Calculated properties

formula & symmetry & functional & result \\
\hline
ordered SnSe₀.₂₅S₀.₇₅ & R3 & r2SCAN+rVV10 & density 5.15 g/cm³; energy above competing phases 50 meV/atom; cohesive energy 3.69 eV/atom \\
V₂SiO₄ & Fd-3m & r2SCAN+U & shear modulus 109 GPa; Young's modulus 277 GPa \\